[HSE06+TS (on r2SCAN+rVV10's structures)] PdSnTe3 [R-3m], scheme: MBD-FI, parts: layers: HSE06+TS exfoliation energy = 30.8 meV/Å²
[HSE06+TS] Tl2CaSe2 [R-3m], scheme: MBD-FI, parts: layers: HSE06+TS exfoliation energy = 30.0 meV/Å²